DFT results

- Rb4PuO5 (I4/m): r2SCAN magnetisation 0.10 T
- Mg$_2$ScI$_6$ (P$\bar{1}$, No. 2): r2SCAN+rVV10 magnetisation 0.037 T
- CsPu$_2$O$_6$ (P$\bar{1}$, No. 2): r2SCAN magnetisation 0.33 T
- Cu(O$_2$)F$_2$ (C2/m, No. 12): r2SCAN+rVV10 magnetisation 0.18 T